Calculated properties

DD-r2SCAN predicts that Ru on Zr's site in monoclinic ZrO2 (P21/c) (net spin 2 μB at charge +2 and 3 μB at charge +1) (remark: the spin is unsure; the host itself traps this carrier about as well) has a transition level above valence band (+2/+1) of 0.68 eV and a transition level below conduction band (+2/+1) of 5.33 eV.

HISS predicts that interstitial B in monoclinic HfO2 (P21/c) (net spin 0 μB at charge -1 and 1 μB at charge -2) (remark: one charge is never the lowest (negative U); this method missed its lab check) has a transition level above valence band (-1/-2) of 5.82 eV and a transition level below conduction band (-1/-2) of 0.75 eV.